Crystal	Symmetry	System	Functional	Remark	Result
CoAl	R-3m	-1% biaxial strain in the (0001) plane	DFT (LDA)	-	DOS near EF (about ±0.2 eV) 0.917 states/eV per atom; Fermi velocity averaged over the Fermi surface 2.586 10⁵ m/s; spin polarization around the Fermi energy -39.17 %; largest local spin magnetic moment μ_spin 1.240 μ_B
NbSb2	C2/m	-1.2% biaxial strain in the (010) plane	SCAN	doubtful	DOS near EF (about ±0.2 eV) 0.151 states/eV per atom
titanium	Fm-3m, no. 225	-	DFT-PBE	-	DOS near EF (about ±0.2 eV) 1.641 states/eV per atom; Fermi velocity averaged over the Fermi surface 3.558 10⁵ m/s
TiPt2Se6	P-3m1, no. 164	(0001) biaxial strain, ε∥ = +2.4%, ε⊥ = 0	PBE+D3(BJ)	doubtful: the average over energy may be far from the value at the Fermi level itself, and can even change the other way	DOS near EF (about ±0.2 eV) 0.292 states/eV per atom
SnAlAsSe	P4/mmm, no. 123	-	DFT-PBE	-	DOS near EF (about ±0.2 eV) 0.263 states/eV per atom; Fermi velocity averaged over the Fermi surface 9.427 10⁵ m/s; G_Hill 36.41 GPa; aggregate Young's modulus Y (VRH) 91.32 GPa; C11 109.8 GPa; C12 53.72 GPa
LaTi2BiO6	R32, no. 155	-	DFT-PBEsol	-	DOS near EF (about ±0.2 eV) 0.406 states/eV per atom
ZrNbCN	P4/mmm	+3.6% biaxial strain in the (001) plane	DFT-PBEsol	-	DOS near EF (about ±0.2 eV) 0.378 states/eV per atom; Fermi velocity averaged over the Fermi surface 7.611 10⁵ m/s; E_strain 61.03 meV per atom; mean in-plane stress σ∥ (positive = tensile) 21.67 GPa
BaZrAl6	P4/mmm, no. 123	-	DFT-PBEsol	-	DOS near EF (about ±0.2 eV) 0.394 states/eV per atom